Simulation summary

compound	space group	method	result
SnPd14Mn	P4/mmm	r2SCAN	electron occupation of the 3d subshell per manganese atom 5.4; Mn 3d-band center vs. E_F (occupied states) -2.95 eV; electron occupation of the 4d subshell per palladium atom 9.3; Pd 4d-band center vs. E_F (occupied states) -2.55 eV; electron occupation of the 5s subshell per tin atom 1.3; Sn 5s-band center vs. E_F (occupied states) -8.31 eV
Zr2ScP	Cmcm	r2SCAN	reflectivity (450 nm) 48 %; reflectivity (550 nm) 51 %; reflectivity (633 nm) 55 %; reflectivity (650 nm) 56 %
Ir3Zr2Sc	P4/mmm	r2SCAN	reflectivity (450 nm) 40 %; reflectivity (550 nm) 40 %; reflectivity (633 nm) 58 %; reflectivity (650 nm) 61 %
TcReS4	P-1	r²SCAN+rVV10	mean net atomic charge of Re from Bader analysis 1.18 e; mean net atomic charge of Tc from Bader analysis 1.01 e; mean net atomic charge of S from Bader analysis -0.55 e
Gd2I5	P21/m	r²SCAN+rVV10	formation energy relative to the convex hull 9 meV/atom; E_coh 3.82 eV/atom; calculated density 6.01 g/cm3; formation energy with SOC -1.541 eV/atom
Zr6RhAu	Pm-3	r2SCAN	volume-normalized absorption cross section of a small nanosphere in water (400–700 nm) 15 μm²/μm³; volume-normalized absorption cross section of a small nanosphere in water (700–1350 nm) 3.5 μm²/μm³
CsLiTiS3	Cmcm	r2SCAN	heat of formation -1.58 eV/atom
AuCu6Ni2	R-3m	r2SCAN	reflectivity (450 nm) 63 %; reflectivity (550 nm) 67 %; reflectivity (633 nm) 66 %; reflectivity (650 nm) 66 %